r²SCAN+U run on Ca3Co16VO32 (P1) finished: volume = 11 Å³/atom